Computed values

CuAgAsP$_{3}$ (#14), temperature: 300 by Boltzmann equation in r2SCAN+rVV10 -> mean lattice thermal conductivity at 300 K by the Boltzmann equation in r2SCAN 1.51 W/(m K), mean width of the phonons, as a share of their frequency, at 300 K by the Boltzmann equation in r2SCAN 2.25 %, share of the lattice thermal conductivity that is tunnelling between modes at 300 K by the Boltzmann equation in r2SCAN 10.67 %
β-silicon nitride, temperature: 300, grain: 20 by Boltzmann equation in r2SCAN -> mean lattice thermal conductivity at 300 K by the Boltzmann equation in r2SCAN 194.34 W/(m K), lattice thermal conductivity in its worst direction at 300 K by the Boltzmann equation in r2SCAN 132.45 W/(m K), ratio of the best direction's lattice thermal conductivity to the worst's at 300 K by the Boltzmann equation in r2SCAN 2.40, mean width of the phonons, as a share of their frequency, at 300 K by the Boltzmann equation in r2SCAN 0.18 %, share of the lattice thermal conductivity that is tunnelling between modes at 300 K by the Boltzmann equation in r2SCAN 0.09 %, mean lattice thermal conductivity in r2SCAN at 300 K in grains of 20 nm 24.3 W/(m K) [experiment: thermal conductivity = 29 W/(m K) (ceramic, hot-pressed sintered body)]
WMoTeSe$_{3}$ (#31), temperature: 300 by Boltzmann equation in r2SCAN+rVV10 -> mean lattice thermal conductivity at 300 K by the Boltzmann equation in r2SCAN 23.01 W/(m K), lattice thermal conductivity in its worst direction at 300 K by the Boltzmann equation in r2SCAN 2.33 W/(m K), ratio of the best direction's lattice thermal conductivity to the worst's at 300 K by the Boltzmann equation in r2SCAN 15.85, mean width of the phonons, as a share of their frequency, at 300 K by the Boltzmann equation in r2SCAN 0.29 %, share of the lattice thermal conductivity that is tunnelling between modes at 300 K by the Boltzmann equation in r2SCAN 0.12 %
LiTlS (#129), temperature: 300 by Boltzmann equation in r2SCAN+rVV10 -> mean lattice thermal conductivity at 300 K by the Boltzmann equation in r2SCAN 1.05 W/(m K), mean width of the phonons, as a share of their frequency, at 300 K by the Boltzmann equation in r2SCAN 6.09 %, share of the lattice thermal conductivity that is tunnelling between modes at 300 K by the Boltzmann equation in r2SCAN 12.34 %
AlRhO$_{3}$ (#161), temperature: 300 by Boltzmann equation in r2SCAN -> mean lattice thermal conductivity at 300 K by the Boltzmann equation in r2SCAN 36.47 W/(m K), lattice thermal conductivity in r2SCAN at 300 K in the worst direction 35.5 W/(m K), ratio of the best direction's lattice thermal conductivity to the worst's at 300 K by the Boltzmann equation in r2SCAN 1.09, mean width of the phonons, as a share of their frequency, at 300 K by the Boltzmann equation in r2SCAN 0.60 %, share of the lattice thermal conductivity that is tunnelling between modes at 300 K by the Boltzmann equation in r2SCAN 0.58 %
β-BiI (C2/m), temperature: 300 by Boltzmann equation in r2SCAN+rVV10 -> mean lattice thermal conductivity at 300 K by the Boltzmann equation in r2SCAN 0.94 W/(m K), lattice thermal conductivity in its worst direction at 300 K by the Boltzmann equation in r2SCAN 0.39 W/(m K), ratio of the lattice thermal conductivity in r2SCAN with dispersion forces at 300 K in the best direction to that in the worst 4.9, mean width of the phonons, as a share of their frequency, in r2SCAN with dispersion forces at 300 K 2.7 %, share of the lattice thermal conductivity that is tunnelling between modes at 300 K by the Boltzmann equation in r2SCAN 5.00 %
NaInSb3As (Pnma), temperature: 300 by Boltzmann equation in r2SCAN -> mean lattice thermal conductivity at 300 K by the Boltzmann equation in r2SCAN 0.84 W/(m K), lattice thermal conductivity in its worst direction at 300 K by the Boltzmann equation in r2SCAN 0.41 W/(m K), ratio of the best direction's lattice thermal conductivity to the worst's at 300 K by the Boltzmann equation in r2SCAN 4.19, mean width of the phonons, as a share of their frequency, at 300 K by the Boltzmann equation in r2SCAN 4.66 %, share of the lattice thermal conductivity that is tunnelling between modes at 300 K by the Boltzmann equation in r2SCAN 13.93 %
MgCd$_{2}$Sb$_{2}$ (#142), temperature: 300 by Boltzmann equation in r2SCAN+rVV10 -> mean lattice thermal conductivity at 300 K by the Boltzmann equation in r2SCAN 0.56 W/(m K), lattice thermal conductivity in its worst direction at 300 K by the Boltzmann equation in r2SCAN 0.50 W/(m K), ratio of the best direction's lattice thermal conductivity to the worst's at 300 K by the Boltzmann equation in r2SCAN 1.18, mean width of the phonons, as a share of their frequency, in r2SCAN with dispersion forces at 300 K 5.9 %, share of the lattice thermal conductivity that is tunnelling between modes in r2SCAN with dispersion forces at 300 K 47 %
WSiP$_{3}$ (#160), temperature: 300 by Boltzmann equation in r2SCAN+rVV10 -> mean lattice thermal conductivity at 300 K by the Boltzmann equation in r2SCAN 64.07 W/(m K), mean width of the phonons, as a share of their frequency, in r2SCAN with dispersion forces at 300 K 0.2 %, share of the lattice thermal conductivity that is tunnelling between modes at 300 K by the Boltzmann equation in r2SCAN 0.00 %
MoBO3 (R-3c), temperature: 300, grain: 1000 by Boltzmann equation in r2SCAN (remark: without scattering by spins) -> mean lattice thermal conductivity at 300 K by the Boltzmann equation in r2SCAN 32.97 W/(m K), lattice thermal conductivity in its worst direction at 300 K by the Boltzmann equation in r2SCAN 30.60 W/(m K), ratio of the best direction's lattice thermal conductivity to the worst's at 300 K by the Boltzmann equation in r2SCAN 1.12, mean lattice thermal conductivity in grains of 1000 nm at 300 K by the Boltzmann equation in r2SCAN 28.98 W/(m K)
BeGa$_{2}$O$_{4}$ (#122), temperature: 300 by Boltzmann equation in r2SCAN -> mean lattice thermal conductivity at 300 K by the Boltzmann equation in r2SCAN 24.49 W/(m K), lattice thermal conductivity in its worst direction at 300 K by the Boltzmann equation in r2SCAN 23.95 W/(m K), ratio of the best direction's lattice thermal conductivity to the worst's at 300 K by the Boltzmann equation in r2SCAN 1.07, mean width of the phonons, as a share of their frequency, at 300 K by the Boltzmann equation in r2SCAN 0.63 %, share of the lattice thermal conductivity that is tunnelling between modes at 300 K by the Boltzmann equation in r2SCAN 1.48 %
SnGe2O6 (P42/mnm), temperature: 300 by Boltzmann equation in r2SCAN -> mean lattice thermal conductivity at 300 K by the Boltzmann equation in r2SCAN 24.43 W/(m K), lattice thermal conductivity in r2SCAN at 300 K in the worst direction 22.7 W/(m K), ratio of the best direction's lattice thermal conductivity to the worst's at 300 K by the Boltzmann equation in r2SCAN 1.23, mean width of the phonons, as a share of their frequency, at 300 K by the Boltzmann equation in r2SCAN 0.99 %, share of the lattice thermal conductivity that is tunnelling between modes at 300 K by the Boltzmann equation in r2SCAN 2.04 %
MgZn2O3 (Imm2), temperature: 300 by Boltzmann equation in r2SCAN -> mean lattice thermal conductivity at 300 K by the Boltzmann equation in r2SCAN 34.13 W/(m K), lattice thermal conductivity in r2SCAN at 300 K in the worst direction 30.2 W/(m K), ratio of the best direction's lattice thermal conductivity to the worst's at 300 K by the Boltzmann equation in r2SCAN 1.29, mean width of the phonons, as a share of their frequency, at 300 K by the Boltzmann equation in r2SCAN 0.96 %, share of the lattice thermal conductivity that is tunnelling between modes at 300 K by the Boltzmann equation in r2SCAN 0.86 %
calcium metatantalate (#136), temperature: 300, grain: 20 by Boltzmann equation in r2SCAN -> mean lattice thermal conductivity at 300 K by the Boltzmann equation in r2SCAN 5.96 W/(m K), mean width of the phonons, as a share of their frequency, at 300 K by the Boltzmann equation in r2SCAN 3.40 %, share of the lattice thermal conductivity that is tunnelling between modes at 300 K by the Boltzmann equation in r2SCAN 10.39 %, mean lattice thermal conductivity in r2SCAN at 300 K in grains of 20 nm 3.3 W/(m K)
Al4Si4C7 (R-3m), temperature: 300 by Boltzmann equation in r2SCAN -> mean lattice thermal conductivity at 300 K by the Boltzmann equation in r2SCAN 69.90 W/(m K), lattice thermal conductivity in r2SCAN at 300 K in the worst direction 43.61 W/(m K), ratio of the lattice thermal conductivity in r2SCAN at 300 K in the best direction to that in the worst 1.9, mean width of the phonons, as a share of their frequency, in r2SCAN at 300 K 0.5 %, share of the lattice thermal conductivity that is tunnelling between modes at 300 K by the Boltzmann equation in r2SCAN 0.51 %
LiTiRhSi (F-43m), temperature: 300 by Boltzmann equation in r2SCAN -> mean lattice thermal conductivity at 300 K by the Boltzmann equation in r2SCAN 20.97 W/(m K), lattice thermal conductivity in its worst direction at 300 K by the Boltzmann equation in r2SCAN 20.97 W/(m K), ratio of the best direction's lattice thermal conductivity to the worst's at 300 K by the Boltzmann equation in r2SCAN 1.00, mean width of the phonons, as a share of their frequency, at 300 K by the Boltzmann equation in r2SCAN 0.40 %, share of the lattice thermal conductivity that is tunnelling between modes at 300 K by the Boltzmann equation in r2SCAN 1.00 %
Rb$_{2}$GaAlSn$_{4}$ (#4), temperature: 300 by Boltzmann equation in r2SCAN -> mean lattice thermal conductivity at 300 K by the Boltzmann equation in r2SCAN 0.88 W/(m K), lattice thermal conductivity in its worst direction at 300 K by the Boltzmann equation in r2SCAN 0.70 W/(m K), ratio of the best direction's lattice thermal conductivity to the worst's at 300 K by the Boltzmann equation in r2SCAN 1.40, mean width of the phonons, as a share of their frequency, at 300 K by the Boltzmann equation in r2SCAN 2.98 %, share of the lattice thermal conductivity that is tunnelling between modes at 300 K by the Boltzmann equation in r2SCAN 15.25 %
stannite-type Cu$_{2}$CdSiTe$_{4}$, temperature: 300 by Boltzmann equation in r2SCAN -> mean lattice thermal conductivity at 300 K by the Boltzmann equation in r2SCAN 4.87 W/(m K), lattice thermal conductivity in its worst direction at 300 K by the Boltzmann equation in r2SCAN 4.23 W/(m K), ratio of the best direction's lattice thermal conductivity to the worst's at 300 K by the Boltzmann equation in r2SCAN 1.23, mean width of the phonons, as a share of their frequency, at 300 K by the Boltzmann equation in r2SCAN 1.50 %, share of the lattice thermal conductivity that is tunnelling between modes at 300 K by the Boltzmann equation in r2SCAN 1.91 %
CoBO$_{3}$ (#167), temperature: 300 by Boltzmann equation in r2SCAN -> mean lattice thermal conductivity at 300 K by the Boltzmann equation in r2SCAN 68.57 W/(m K), lattice thermal conductivity in its worst direction at 300 K by the Boltzmann equation in r2SCAN 64.60 W/(m K), ratio of the best direction's lattice thermal conductivity to the worst's at 300 K by the Boltzmann equation in r2SCAN 1.09, mean width of the phonons, as a share of their frequency, at 300 K by the Boltzmann equation in r2SCAN 0.50 %, share of the lattice thermal conductivity that is tunnelling between modes at 300 K by the Boltzmann equation in r2SCAN 0.00 %
Tl$_{3}$InSe$_{4}$ (#121), temperature: 300 by Boltzmann equation in r2SCAN+rVV10 -> mean lattice thermal conductivity at 300 K by the Boltzmann equation in r2SCAN 0.54 W/(m K), lattice thermal conductivity in its worst direction at 300 K by the Boltzmann equation in r2SCAN 0.33 W/(m K), ratio of the best direction's lattice thermal conductivity to the worst's at 300 K by the Boltzmann equation in r2SCAN 2.87, mean width of the phonons, as a share of their frequency, at 300 K by the Boltzmann equation in r2SCAN 5.90 %, share of the lattice thermal conductivity that is tunnelling between modes at 300 K by the Boltzmann equation in r2SCAN 17.55 %
zinc germanium nitride (#26), temperature: 300, grain: 20 by Boltzmann equation in r2SCAN -> mean lattice thermal conductivity at 300 K by the Boltzmann equation in r2SCAN 72.37 W/(m K), lattice thermal conductivity in its worst direction at 300 K by the Boltzmann equation in r2SCAN 59.79 W/(m K), ratio of the best direction's lattice thermal conductivity to the worst's at 300 K by the Boltzmann equation in r2SCAN 1.41, mean width of the phonons, as a share of their frequency, at 300 K by the Boltzmann equation in r2SCAN 0.59 %, share of the lattice thermal conductivity that is tunnelling between modes at 300 K by the Boltzmann equation in r2SCAN 0.20 %, mean lattice thermal conductivity in r2SCAN at 300 K in grains of 20 nm 9.4 W/(m K)
Ag$_{2}$InGaTe$_{3}$Se (#1), temperature: 300 by Boltzmann equation in r2SCAN -> mean lattice thermal conductivity at 300 K by the Boltzmann equation in r2SCAN 1.17 W/(m K), lattice thermal conductivity in its worst direction at 300 K by the Boltzmann equation in r2SCAN 1.13 W/(m K), ratio of the best direction's lattice thermal conductivity to the worst's at 300 K by the Boltzmann equation in r2SCAN 1.08, mean width of the phonons, as a share of their frequency, at 300 K by the Boltzmann equation in r2SCAN 4.62 %, share of the lattice thermal conductivity that is tunnelling between modes at 300 K by the Boltzmann equation in r2SCAN 7.11 %
beryllium silicate (#122), temperature: 300 by Boltzmann equation in r2SCAN -> mean lattice thermal conductivity at 300 K by the Boltzmann equation in r2SCAN 85.65 W/(m K), lattice thermal conductivity in its worst direction at 300 K by the Boltzmann equation in r2SCAN 84.59 W/(m K), ratio of the best direction's lattice thermal conductivity to the worst's at 300 K by the Boltzmann equation in r2SCAN 1.02, mean width of the phonons, as a share of their frequency, at 300 K by the Boltzmann equation in r2SCAN 0.30 %, share of the lattice thermal conductivity that is tunnelling between modes at 300 K by the Boltzmann equation in r2SCAN 1.03 %
TlMoBr$_{4}$ (#14), temperature: 300 by Boltzmann equation in r2SCAN (remark: without scattering by spins) -> mean lattice thermal conductivity at 300 K by the Boltzmann equation in r2SCAN 0.19 W/(m K), lattice thermal conductivity in its worst direction at 300 K by the Boltzmann equation in r2SCAN 0.13 W/(m K), ratio of the best direction's lattice thermal conductivity to the worst's at 300 K by the Boltzmann equation in r2SCAN 2.19